Simulation summary

AlMgY4Zn2 (R-3m), La_Y center (14-fold site), on 1 of 16 sublattice sites by PBEsol -> ΔE_sub 0.28 eV
Co4Si5 (P21/m), Mn substituting for Co (site 2 of 4), 1 in 16 by PBEsol -> ΔE_sub 0.48 eV
CuMnRhSe4 (Imma), Sb_Se center (next to 1 Cu, 2 Mn and 1 Rh), on 1 of 16 sublattice sites by r2SCAN (remark: not the ground state) -> ΔE_sub 1.13 eV
AgBaSb (P-6m2), Bi_Sb center (site 2 of 2), on 1 of 12 sublattice sites by MACE-MPA-0 (machine-learned potential) -> ΔE_sub 0.39 eV
ordered Mg2Si0.25Sn0.75 (Pm-3m), In_Sn center, on 1 of 6 sublattice sites by HSE06 (remark: doubtful: it includes the strain energy of another functional's geometry) -> ΔE_sub 0.81 eV
Sn5Ge11 (Pm), In substituting for Sn (site 5 of 5), 1 in 10 by r2SCAN -> ΔE_sub 0.05 eV
ordered In0.875Ga0.125As0.125Sb0.875 (Cm), Te_Sb center (site 1 of 7), on 1 of 21 sublattice sites by HSE06 (remark: doubtful) -> ΔE_sub 0.09 eV
SrCaS2O8 (P-3m1), Cl substituting for O (1-fold site), 1 in 24 by r²SCAN+D3(BJ)-ATM -> ΔE_sub 3.00 eV
cubic Nb3Sn, Zr_Nb center, on 1 of 24 sublattice sites by HSE06 (remark: doubtful: the cells may differ in a second way, such as a distortion that only some of them made, so their differences needn't come from the stated change) -> ΔE_sub -0.01 eV
AsCoCu (P4/nmm), Bi_As center, on 1 of 8 sublattice sites by PBEsol -> ΔE_sub 1.52 eV
La4N2Se3 (C2/c), Sb_Se center (14-fold site), on 1 of 12 sublattice sites by N12 (remark: doubtful: it includes the strain energy of another functional's geometry) -> ΔE_sub 3.26 eV
OPScSr (Pmc2_1), Cl_O center, on 1 of 8 sublattice sites by MACE-MPA-0 (machine-learned potential) -> ΔE_sub 3.13 eV
Al4Ni2TiZn (I4/mmm), Nb_Ti center, on 1 of 4 sublattice sites by PBEsol (remark: doubtful: it relaxed to a cell whose proportions differ from the given one's by over 8%) -> ΔE_sub -0.05 eV
Ruddlesden–Popper O7Sr3Ti2, Sb_Ti center, on 1 of 8 sublattice sites by PBEsol -> ΔE_sub 6.28 eV
Ca3Al2O6 (I4/mmm), S substituting for O (next to 1 Al), 1 in 30 by SevenNet-l3i5 (machine-learned potential) -> ΔE_sub 3.31 eV
LaNiP (P6_3/mmc), Zn_Ni center, on 1 of 12 sublattice sites by r²SCAN+rVV10 -> ΔE_sub 0.57 eV
Pb6Se5Te (Pmmm), As_Se center (site 2 of 3), on 1 of 20 sublattice sites by LDA (remark: doubtful: it includes the strain energy of another functional's geometry) -> ΔE_sub 1.21 eV
At3La, Br_At center (2-fold site) in a sheet, on 1 of 24 sublattice sites by PET-MAD-S 1.6 (machine-learned potential) -> ΔE_sub -0.89 eV
3R-CuInO2, Br_O center, on 1 of 14 sublattice sites by PBEsol -> ΔE_sub 3.51 eV
MgAg2TiS4 (I-4), P substituting for S, 1 in 16 by r2SCAN -> ΔE_sub 2.46 eV
Ge8NbTi3 (C222), Hf_Ti center (site 2 of 2), on 1 of 6 sublattice sites by r²SCAN+SOC (remark: doubtful: it includes the strain energy of another functional's geometry) -> ΔE_sub -0.02 eV
Co3Si (P63/mmc), Ta substituting for Co, 1 in 18 by HSE06 -> ΔE_sub -0.81 eV
AgBHg2Se4 (I-4), Mg_Ag center, on 1 of 4 sublattice sites by PBEsol (remark: doubtful) -> ΔE_sub -1.61 eV
Ga4Al2PAs5 (R3), Sb substituting for P, 1 in 4 by r²SCAN+D3(BJ)-ATM+SOC (remark: doubtful: it includes the strain energy of another functional's geometry) -> ΔE_sub 0.81 eV